{"compound": "monoclinic Ba4Ag3Au", "space_group": "Pm", "method": "r2SCAN meta-GGA", "states at Fermi level with spin-orbit coupling [per eV per atom]": 0.64}
{"compound": "hexagonal Sr3IrN3", "space_group": "P63/m", "method": "r2SCAN meta-GGA", "states at Fermi level with spin-orbit coupling [per eV per atom]": 0.56}
{"compound": "monoclinic Pt3As2", "space_group": "C2/c", "method": "r2SCAN meta-GGA", "states at Fermi level with spin-orbit coupling [per eV per atom]": 0.34}
{"compound": "monoclinic AgSn5Te6", "space_group": "C2/m", "method": "r2SCAN+rVV10", "states at Fermi level with spin-orbit coupling [per eV per atom]": 0.41}
{"compound": "tetragonal Rh3Zn2Sn", "space_group": "P4/mmm", "method": "r2SCAN meta-GGA", "states at Fermi level with spin-orbit coupling [per eV per atom]": 0.24}
{"compound": "PuPdPH", "space_group": "P-6m2", "method": "r2SCAN meta-GGA", "states at Fermi level with spin-orbit coupling [per eV per atom]": 0.74}
{"compound": "tetragonal Ba2ZnIn3Sn4", "space_group": "P-4m2", "method": "r2SCAN meta-GGA", "states at Fermi level with spin-orbit coupling [per eV per atom]": 0.27}
{"compound": "tetragonal Hf2RhGa2", "space_group": "P4/mbm", "method": "r2SCAN meta-GGA", "states at Fermi level with spin-orbit coupling [per eV per atom]": 0.43}